r2SCAN+rVV10 gives the reaction Zn-O + HF → Zn-F + H-O of one molecule with one Zn-O bond in InGaZnO4 in the amorphous state (at one 1.99 Å bond picked as typical, with the attacked Zn bonded to 4 O, and the leaving O to 3 Zn and 1 In at angles of 107°, 108° and 126° to the bond, before the molecule comes) (remark: a learned potential made the glass) a net charge on the attacked Zn by Bader partitioning of 1.29 e and a partial charge (Bader) on the leaving O of -1.28 e.